DFT results

1. Al3ZnAg4Ca2 (#115), O_i^0, 30 atoms/cell: HSE06 density of states within about 0.4 eV of the Fermi level 0.369 states/eV per atom
2. Sn2GeTe4 (P-1), neutral Ge vacancy, 35-atom cell: HSE06 density of states within about 0.4 eV of the Fermi level 0.331 states/eV per atom
3. Nb3Ta2CN4 (#187), O_N (next to 3 Nb and 3 Ta), 1/16 substitution: HSE06 density of states within about 0.4 eV of the Fermi level 0.197 states/eV per atom
4. Al3Ti (#139), La_Ti (site 2 of 2), dopant: La, 12.5%: r2SCAN+SOC density of states within about 0.4 eV of the Fermi level 0.367 states/eV per atom
5. AlAu2Mg (#139): PBEsol (remark: doubtful: it relaxed to a cell whose proportions differ from the given one's by over 8%) density of states within about 0.4 eV of the Fermi level 0.268 states/eV per atom, energy of mixing from Mg3Al and Au3Al in the I4/mmm structure -353.7 meV/atom
6. Ru6TaTi5 (#71), Ta_Ru^0 (next to 2 Ta and 6 Ti), 24 atoms/cell: TM (remark: doubtful: the average over energy may be far from the value at the Fermi level itself, and can even change the other way) density of states within about 0.4 eV of the Fermi level 0.370 states/eV per atom
7. Sn2CuNiPd4 (#47), Pt_Pd (site 1 of 3), dopant: Pt, 12.5%: rVV10 density of states within about 0.4 eV of the Fermi level 0.393 states/eV per atom
8. Ba3CrN3 (P63/m), B substituting for N, 1 in 12: WC density of states within about 0.4 eV of the Fermi level 0.309 states/eV per atom, spin polarisation near the Fermi level -2.99 %, net spin moment of the cell 0.498 μB, largest spin moment on one atom 0.129 μB
9. Pt5SSe9 (#156): r2SCAN+D3(BJ) density of states within about 0.4 eV of the Fermi level 0.203 states/eV per atom
10. Cu4Au3Mn (#51), Pt_Cu (site 1 of 2), 1/16 substitution: PBEsol density of states within about 0.4 eV of the Fermi level 0.392 states/eV per atom, spin polarisation near the Fermi level -23.33 %, net spin moment of the cell 16.09 μB, largest spin moment on one atom 3.800 μB
11. Ir2Al8Ge (C2/m): PBEsol density of states within about 0.4 eV of the Fermi level 0.249 states/eV per atom
12. NbO (#221): r²SCAN density of states within about 0.4 eV of the Fermi level 0.371 states/eV per atom
13. BiIn2NiPd (#156), In_Pd^0, 30 atoms/cell: PBEsol density of states within about 0.4 eV of the Fermi level 0.458 states/eV per atom
14. GaCuPt2Sr (#119): rev-vdW-DF2 density of states within about 0.4 eV of the Fermi level 0.435 states/eV per atom
15. Zn2MnBa2As2O2 (#139), V_Zn^0, 36 atoms/cell: LDA density of states within about 0.4 eV of the Fermi level 0.154 states/eV per atom, spin polarisation near the Fermi level 40.29 %, net spin moment of the cell 18.29 μB, largest spin moment on one atom 3.999 μB
16. Cu4Ba3Sb4 (#2), Ni_Cu (3-fold site), 1/12 substitution: r²SCAN density of states within about 0.4 eV of the Fermi level 0.224 states/eV per atom
17. CrUC2 (#62): HSE06 density of states within about 0.4 eV of the Fermi level 0.469 states/eV per atom
18. CsCl-type AlRh, Co_Rh, 1/16 substitution: PBEsol density of states within about 0.4 eV of the Fermi level 0.341 states/eV per atom
19. Ga3In3S8 (#44), V_In^0 (4-fold site), 28 atoms/cell: HISS density of states within about 0.4 eV of the Fermi level 0.093 states/eV per atom
20. MgCuIn4 (I4/mcm), Ag substituting for Cu, 1 in 4: PBEsol (remark: doubtful) density of states within about 0.4 eV of the Fermi level 0.305 states/eV per atom
21. Al2GaPt4Y (#166), Al_Ga^0, 32 atoms/cell: HSE12 density of states within about 0.4 eV of the Fermi level 0.193 states/eV per atom
22. InY3N2 (#194): AM05 density of states within about 0.4 eV of the Fermi level 0.416 states/eV per atom
23. Si2C (#119), Bi_Si (next to 4 C), 1/20 substitution: HSE06 density of states within about 0.4 eV of the Fermi level 0.126 states/eV per atom
24. Pd12ZrSc3 (#123): r²SCAN density of states within about 0.4 eV of the Fermi level 0.528 states/eV per atom